compound, space group, system, theory, remark, result
LaCoGe2, Cmcm, "(001) face, film 12.6 angstroms in thickness", HSE06, -, DOS within ~0.2 eV of EF 0.420 states/eV per atom
Nb2WMo2S10, Cm, "2D sheet, 1-layer slab", HSEsol, -, DOS within ~0.2 eV of EF 0.228 states/eV per atom
Au3In4Sb2, Immm, -, HISS, doubtful, DOS within ~0.2 eV of EF 0.233 states/eV per atom
NpSe3, P21/m, "sheet, 1 layer", rVV10, -, DOS within ~0.2 eV of EF 0.698 states/eV per atom; spin polarization ratio near the Fermi energy 100 %; largest on-site spin moment 3.122 μB
Eu3Bi2S4F4, I4/mmm, "2D sheet, 1-layer slab", rVV10, doubtful, DOS within ~0.2 eV of EF 2.182 states/eV per atom
PtSbSe, Pmn21, -, optB88-vdW, -, DOS within ~0.2 eV of EF 0.497 states/eV per atom
Sc4AgZn, P4/mmm, -, r2SCAN+SOC, -, DOS within ~0.2 eV of EF 1.476 states/eV per atom
Sc2InN, P63/mmc, "(10-10) surface, 8.4 Å film", LDA, -, DOS within ~0.2 eV of EF 0.867 states/eV per atom